| formula | space group | system | method | result |
|---|---|---|---|---|
| MgCo2Sn | P4/mmm | - | PBEsol+DMFT | largest lasting moment of a d shell in the paramagnet 0.235 μB; largest instantaneous moment of a d shell 1.334 μB; mass enhancement of the quasiparticles 1.637 |
| FeCoPtNi5 | Pmm2 | - | PBEsol+DMFT | largest lasting moment of a d shell in the paramagnet 2.449 μB; largest instantaneous moment of a d shell 2.702 μB |
| Co2PtNiN | P4/mmm | at 10 GPa | PBEsol+DMFT | largest lasting moment of a d shell in the paramagnet 0.837 μB; largest instantaneous moment of a d shell 1.614 μB; mass enhancement of the quasiparticles 2.258 |
| Al2BCCo6 | R-3m | - | PBEsol+DMFT | largest lasting moment of a d shell in the paramagnet 0.277 μB; largest instantaneous moment of a d shell 1.437 μB; mass enhancement of the quasiparticles 1.716 |
| CoFe3Mn2Pt2 | Amm2 | - | PBEsol+DMFT | largest lasting moment of a d shell in the paramagnet 3.692 μB; largest instantaneous moment of a d shell 3.828 μB |
| AlBaO6Ti2 | Cm | +1% uniaxial strain along [001] | PBEsol+DMFT | largest lasting moment of a d shell in the paramagnet 0.985 μB; largest instantaneous moment of a d shell 1.381 μB |
| Co4Ni3Cu | P2/m | - | PBEsol+DMFT | largest lasting moment of a d shell in the paramagnet 1.030 μB; largest instantaneous moment of a d shell 1.664 μB; mass enhancement of the quasiparticles 2.396 |
| C4CrSiTi2 | P3m1 | - | PBEsol+DMFT | largest lasting moment of a d shell in the paramagnet 1.605 μB; largest instantaneous moment of a d shell 2.344 μB |
| Au2GaMn | Pmmm | - | PBEsol+DMFT | largest lasting moment of a d shell in the paramagnet 3.652 μB; largest instantaneous moment of a d shell 3.763 μB |
| NbSi2TaY2 | P-4m2 | - | PBEsol+DMFT | largest lasting moment of a d shell in the paramagnet 0.049 μB; largest instantaneous moment of a d shell 1.711 μB; mass enhancement of the quasiparticles 1.015 |
| GaGeNi6 | P4/mmm | - | PBEsol+DMFT | largest lasting moment of a d shell in the paramagnet 0.155 μB; largest instantaneous moment of a d shell 1.017 μB; mass enhancement of the quasiparticles 1.646 |
| orthorhombic GeNi | Pnma | - | PBEsol+DMFT | largest lasting moment of a d shell in the paramagnet 0.021 μB; largest instantaneous moment of a d shell 0.986 μB; mass enhancement of the quasiparticles 1.160 |